Calculated properties

compound; symmetry; case; functional; result
LaAuSn; F4̄3m, no. 216; (110) slab, 7.3 Å film; r2SCAN; "⟨d_NN⟩ 2.905 angstrom; film thickness measured between the outermost atomic centers 5.697 angstrom; shortest nearest-neighbor distance 2.757 angstrom"
BeAg₂SnS₄; I4̄2m, no. 121; (100) slab, 13.1 Å film; HSE06; "⟨d_NN⟩ 2.282 angstrom; film thickness measured between the outermost atomic centers 12.85 angstrom; shortest nearest-neighbor distance 2.134 angstrom"
chalcopyrite BeGeAs₂; -; (110) slab, 11.4 Å film; HSE06; "⟨d_NN⟩ 2.278 angstrom; film thickness measured between the outermost atomic centers 9.988 angstrom; shortest nearest-neighbor distance 2.200 angstrom"
InAl2P3; Cc; (010) surface, 17.8 Å film; HSE06; "⟨d_NN⟩ 2.381 angstrom; film thickness measured between the outermost atomic centers 16.21 angstrom; shortest nearest-neighbor distance 2.306 angstrom"
Ag4In; R-3m; (10-11) surface, 10.3 Å film; r2SCAN; "⟨d_NN⟩ 2.836 angstrom; film thickness measured between the outermost atomic centers 8.915 angstrom; shortest nearest-neighbor distance 2.817 angstrom"
LiSrAs; Pnma, no. 62; (010) slab, 9.0 Å film; HSE06; "⟨d_NN⟩ 2.746 angstrom; film thickness measured between the outermost atomic centers 8.749 angstrom; shortest nearest-neighbor distance 2.560 angstrom"
Ir₂Co; I4/mmm, no. 139; (110) slab, 9.4 Å film; r2SCAN; "⟨d_NN⟩ 2.562 angstrom; film thickness measured between the outermost atomic centers 7.464 angstrom; shortest nearest-neighbor distance 2.529 angstrom"
Ta₄Rh₅; -; (100) thin film, about 8 Å thick ({110} on the underlying cubic axes), with Ru for the outermost Rh; PBEsol; "⟨d_NN⟩ 2.553 angstrom; thickness between the outermost atoms 7.150 angstrom; distance from a substituted site to the nearest host atom in the film 2.490 angstrom"